{"compound": "V₄NaO₈", "space_group": "P2₁/c", "method": "r²SCAN+U", "remark": "the magnetic order is undecided", "magnetic moment per atom [μB per atom]": 0.38}
{"compound": "PbGd2TiO6", "space_group": "Cmc21", "method": "r2SCAN", "magnetic moment per atom [μB per atom]": 0.00}
{"compound": "RbAlCl4", "space_group": "Pnma", "method": "r²SCAN+rVV10", "magnetic moment per atom [μB per atom]": 0.00}
{"compound": "huntite-type YGa3(BO3)4", "space_group": "R32", "method": "HSE06", "magnetic moment per atom [μB per atom]": 0.00}